Simulation summary

hydroxylated ($\bar{1}$11) face of monoclinic-phase ZrO$_2$ bearing 4.5 bridging OH groups per square nanometer, surface O atom (bonded to H and Zr, and to Si of the adsorbate; 0.2 Å above the adsorbate-free surface's top heavy atom) beside intact adsorbed SiH2Cl2, surface coverage 0.75 nm⁻² / r2SCAN on r2SCAN+rVV10 geometries (remark: at best metastable, as a reacted form is lower; a bond of the surface opens) / initial-state Bader charge of O (no core hole) -1.44 e / Bader charge on core-ionised O, counting the hole's positive charge -0.89 e